Computed values

underdense amorphous InGaZnO₄ of density 5.53 g/cm³, O atom (bonded to 1 In and 3 Zn; 3.70 Å from the defect) at an O vacancy holding one H (charge -1; as H on metal; the missing O was bonded to 2 In and 1 Ga; nearest metals In at 1.9 Å, Ga at 1.9 Å, In at 2.1 Å, Zn at 3.9 Å and Zn at 3.9 Å) | HSE06 on r2SCAN geometries (remark: such values missed their lab check; a learned potential made the glass; metals trap two of the electrons, and in HSE06 such forms are almost never as stable as charge +1) | oxygen-17 quadrupolar coupling C_Q: 2.31 MHz
amorphous oxide with a metal composition of In:Ga:Zn = 5:1:6, O atom (bonded to 2 In and 2 Zn; 2.82 Å from the defect) at an O vacancy holding one H (charge +1; as H on metal; the missing O was bonded to 3 In; nearest metals In at 2.1 Å, In at 2.3 Å, In at 2.6 Å, In at 2.9 Å and In at 3.3 Å) | LAK on r2SCAN geometries (remark: such values missed their lab check; a learned potential made the glass) | oxygen-17 quadrupolar coupling C_Q: -1.61 MHz
amorphous Ga-Zn oxide (Ga:Zn = 1:2), O atom (bonded to 4 Zn; 2.94 Å from the defect) at an O vacancy holding one H (charge +1; as H on metal; the missing O was bonded to 1 Ga and 3 Zn; nearest metals Ga at 1.8 Å, Zn at 1.9 Å, Zn at 2.4 Å, Zn at 3.0 Å and Zn at 3.2 Å) | DFT (r2SCAN) (remark: such values missed their lab check; a learned potential made the glass) | oxygen-17 quadrupolar coupling C_Q: 2.26 MHz | EFG asymmetry parameter η: 0.25
amorphous oxide with a metal composition of In:Ga:Zn = 10:1:1, O atom (bonded to 4 In; 2.69 Å from the defect) at interstitial H (charge -1; as H on metal; nearest metals In at 1.8 Å, In at 2.7 Å, In at 2.7 Å, In at 3.1 Å and In at 3.1 Å) | DFT (r2SCAN) (remark: such values missed their lab check; a learned potential made the glass; usually not the lowest form at this charge) | oxygen-17 quadrupolar coupling C_Q: 2.02 MHz | EFG asymmetry parameter η: 0.86
amorphous In-Ga-Zn oxide (In:Ga:Zn = 1:3:2), O atom (bonded to 1 Ga and 2 Zn; to 2 Ga and 2 Zn without the defect; 2.68 Å from the defect) at interstitial H (charge -1; as H on metal; nearest metals Zn at 1.8 Å, In at 1.8 Å, Ga at 2.6 Å, Zn at 2.9 Å and Zn at 3.0 Å) | LAK on r2SCAN geometries (remark: such values missed their lab check; a learned potential made the glass; usually not the lowest form at this charge) | oxygen-17 quadrupolar coupling C_Q: 3.76 MHz
a-In-Ga-O (cation ratio In:Ga = 1:1), O atom (neighbours Ga at 1.88 Å (which has 4 O), Ga at 2.05 Å (5 O), In at 2.27 Å (6 O), In at 2.44 Å (6 O); 3.56 Å from the defect) at interstitial H (charge -1; as H on metal; nearest metals In at 1.9 Å, In at 2.0 Å, Ga at 2.6 Å, In at 2.9 Å and Ga at 3.4 Å) | LAK on r2SCAN geometries (remark: such values missed their lab check; a learned potential made the glass; usually not the lowest form at this charge; includes a lasting rearrangement of the glass; the sign means little, as η is near 1) | oxygen-17 quadrupolar coupling C_Q: -3.64 MHz | EFG asymmetry parameter η: 0.92
amorphous oxide with a metal composition of In:Ga:Zn = 1:3:6, O atom (bonded to 1 Ga and 2 Zn; to 1 Ga and 3 Zn without the defect; 3.33 Å from the defect) at an O vacancy (charge +2; the missing O was bonded to 1 Ga and 3 Zn; nearest metals Zn at 2.0 Å, Zn at 2.5 Å, Zn at 2.7 Å, Ga at 2.8 Å and Ga at 3.1 Å) | HSE06 on r2SCAN geometries (remark: such values missed their lab check; a learned potential made the glass; includes a lasting rearrangement of the glass) | oxygen-17 quadrupolar coupling C_Q: 4.72 MHz
a-In-Ga-O (cation ratio In:Ga = 2:1), O atom (bonded to 3 In and 1 Ga; to 2 In and 1 Ga without the defect; 3.65 Å from the defect) at an O vacancy holding two H (charge 0; as two H on metals; the missing O was bonded to 4 In; nearest metals In at 2.1 Å, In at 2.2 Å, In at 2.6 Å, In at 2.6 Å and In at 3.5 Å) | DFT (r2SCAN) (remark: such values missed their lab check; a learned potential made the glass) | oxygen-17 quadrupolar coupling C_Q: -2.97 MHz | EFG asymmetry parameter η: 0.61